| formula | space group | system | method | remark | result |
|---|---|---|---|---|---|
| WMoIrCoCu4 | Amm2 | - | vdW-DF-cx | - | DOS near E<sub>F</sub> (about ±0.4 eV) 0.915 states/eV per atom |
| Nb3 Ni8 | C2/m, No. 12 | - | DFT-r2SCAN | - | DOS near E<sub>F</sub> (about ±0.4 eV) 0.545 states/eV per atom |
| Al1 Ga1 | R-3m, No. 166 | Ga-site Sn, 1 in 16 | optB88-vdW | doubtful | DOS near E<sub>F</sub> (about ±0.4 eV) 0.390 states/eV per atom |
| NbW3TeS3Se4 | - | sheet | DFT-PBEsol | - | DOS near E<sub>F</sub> (about ±0.4 eV) 0.507 states/eV per atom; enthalpy of mixing from the two-dimensional end members NbW<sub>3</sub>S<sub>4</sub>Se<sub>4</sub> and NbW<sub>3</sub>Te<sub>4</sub>Se<sub>4</sub> of the same structure type 9.257 meV per atom |
| MnSb4 | P-1 | - | DFT-r2SCAN | - | DOS near E<sub>F</sub> (about ±0.4 eV) 0.424 states/eV per atom; spin polarisation near the Fermi level -13.11 %; max. atomic spin moment m<sub>s</sub> 3.133 μ_B |
| Se7 Ta2 Te1 W2 | P1, No. 1 | Se-site Cl (site 6 of 7), 1 in 14 | PBE+D3(BJ) | doubtful | DOS near E<sub>F</sub> (about ±0.4 eV) 0.405 states/eV per atom |
| Cl1 Fe1 O3 Sr2 | P4/nmm, No. 129 | O-site N (next to 2 Fe), 16.7% N | SCAN | - | DOS near E<sub>F</sub> (about ±0.4 eV) 0.111 states/eV per atom; spin polarisation near the Fermi level 10.15 %; total spin moment per cell 8.973 μ_B; max. atomic spin moment m<sub>s</sub> 3.953 μ_B |
| Mo3 Re1 | P4/mmm, No. 123 | neutral Mo vacancy (next to 8 Mo), 32-atom cell | DFT-PBEsol | - | DOS near E<sub>F</sub> (about ±0.4 eV) 0.815 states/eV per atom |